Computed values

* LaScAl₂O₆ (P2₁/c): DFT (PBE) average distance from the La site to its 4 nearest neighbors 2.368 angstrom